Computed values

DFT-r2SCAN predicts that Sr3Pd8Bi (R3m, rhombohedral) has an interband imaginary permittivity ε″ at 0.5 eV of 58, an interband imaginary permittivity ε″ at 0.75 eV of 39, an interband imaginary permittivity ε″ at 1 eV of 30, an interband imaginary permittivity ε″ at 1.25 eV of 22, an interband imaginary permittivity ε″ at 1.5 eV of 25 and an interband imaginary permittivity ε″ at 2 eV of 19.
DFT-r2SCAN predicts that Ba8Ge2P (C2/m) has an elastic constant C46 of -0.2 GPa.
DFT-r2SCAN gives In2Ti3S8 (C2/m, monoclinic) a plasma energy of 0.48 eV, a square root of the mean-square Fermi velocity of 1.72 ×10⁵ m/s, a resistivity–mean free path product (ρλ) of 411 ×10⁻¹⁶ Ω m², a lowest Drude plasma frequency of 0.16 eV, a largest principal value of ωp of 0.70 eV and a product of resistivity and electron mean free path along the most favourable axis of 205 ×10⁻¹⁶ Ω m².
DFT-r2SCAN gives Y4AuN3 (P63/mmc, hexagonal) a DOS(EF) (with SOC) of 0.25 per eV per atom.
DFT-r2SCAN gives Ca2H3Br (P-3m1, trigonal) an elastic constant C11 of 88.6 GPa, an elastic constant C12 of 35.0 GPa, an elastic constant C13 of 17.1 GPa, an elastic constant C33 of 88.9 GPa, an elastic constant C44 of 29.9 GPa and an elastic constant C14 of 8.1 GPa.
DFT-r2SCAN predicts that MnFeZn6 (P4/mmm, tetragonal) has an ε′(633 nm) of -1.6 and an imaginary dielectric function ε2(633 nm) of 15.
DFT-r2SCAN gives HfTi2Ni3PdAs4 (Pm, monoclinic) an electric field gradient Vzz at Hf of -8.39 ×10²¹ V/m², a ηQ(Hf) of 0.21, a size of the Hf NMR quadrupolar coupling CQ of 684 MHz and a highest NQR transition frequency for Hf of 146 MHz.
r2SCAN+rVV10 gives Zr2IBr5 (Amm2, orthorhombic) a 4d orbital population per Zr atom (occupied states) of 2.8, a 5p orbital population per I atom (occupied states) of 5.2, an iodine 5p band centre (filled states only, valence band top at zero) of -3.95 eV, a 4p orbital population per Br atom (occupied states) of 5.3 and a bromine 4p band centre (filled states only, valence band top at zero) of -4.68 eV.